Computed values

We ran RPBE//rev-vdW-DF2 on the ligand-elimination step Rh(CH2CHCH2)* + O* → Rh* + CH2CH(CH2)O* on Rh(100) (remark: the saddle is only one stage's, and another may be higher; DFT didn't follow the whole path) and found that its activation barrier from the separately adsorbed reactants is 1.63 eV.
When the reaction Ru(CH2CHCHCH2)(PhEt)* + O* → Ru(CH2CHCHCH2)* + cyclo[C(CH2CH3)(O)CHCHCHCHCH]* on Ru(0001) precovered with 5.0 O per nm² (1.59 nm² cell, PhEt: ethylbenzene) is calculated with rev-vdW-DF2 (remark: this method missed its lab check on clean surfaces' barriers; a pose with a barely broken bond is lower; an adsorbed state may be short-lived; the barrier may be far too high, as the path may not begin at the reactant's lowest pose; the barrier may be too low, as DFT didn't follow the whole path; DFT didn't follow the whole path), the activation barrier from the separately adsorbed reactants is 1.31 eV.
We ran rev-vdW-DF2 on the reaction Ir(EtCp)* + O* → Ir(cyclo[C(CH2CH2)CHCHCHCH])* + OH* on Ir(100) (remark: this method missed its lab check) and found that its activation barrier from the separately adsorbed reactants is 1.11 eV.
When the abstraction of one CH3CH(CH2)CH3 ligand from Al(CH3CH(CH2)CH3)3Cl* by RuCl(CO)3* to yield Al(CH3CH(CH2)CH3)2Cl* and Ru(CH3CH(CH2)CH3)Cl(CO)3* on Al/Ru-terminated RuAl(110) is calculated with RPBE//rev-vdW-DF2 (remark: a much lower path may exist), the activation barrier from the separately adsorbed reactants is 1.58 eV.
When the reaction Mo(C6H6)2* + O* → Mo(cyclo[CCHCHCHCHCH])(C6H6)* + OH* on Mo(110) precovered with 9.1 O per nm² (supercell area of 1.75 nm²) is calculated with r2SCAN+rVV10//rev-vdW-DF2 (remark: the same calculation in rev-vdW-DF2 missed its lab check on clean surfaces' barriers; the barrier may be far too high, as the path may not begin at the reactant's lowest pose), the activation barrier from the separately adsorbed reactants is 1.76 eV.
We ran rev-vdW-DF2 on H2O* + F* → HF* + OH* on Pt(111) (remark: this method missed its lab check; a lower minimum lies just before the saddle; the saddle is mainly another motion than the bond's breaking; the top lies below the separated reactants or products) and found that its activation barrier from the separately adsorbed reactants is -0.11 eV.